| Crystal | Space group | Case | Theory | Surface energy γ [J/m2] |
|---|---|---|---|---|
| Ni4AlSi3 | R3 | (10-11) surface, no spin | r²SCAN | 1.28 |
| Zn2Y7H10 | No. 139 | (0 0 1) slab | r²SCAN | 1.49 |
| MnPt | P4/mmm | (102) surface | r²SCAN | 2.07 |
| SnPdCoSc | No. 129 | (1 1 2) slab | r²SCAN | 1.46 |